Computed values

1T-hafnium(IV) selenide, two-dimensional crystal, 2 layers
functional: HSE06@PBE
ionization energy: 5.9 eV

Na2TaSbO6 (R-3, rhombohedral)
functional: GGA-PBE
volume: 12 Å³/atom

rock-salt yttrium mononitride (Fm-3m, cubic), (001) surface, 12.3 Å film
functional: GGA-PBEsol
theoretical band gap: 0.2 eV
observed: bulk YN (Fm-3m): band gap 1.5 eV

B3 zinc(II) oxide, neutral native Zn interstitial (Zn_i), 32-atom cell, O-rich
functional: GGA-PBE
formation energy: 6.3 eV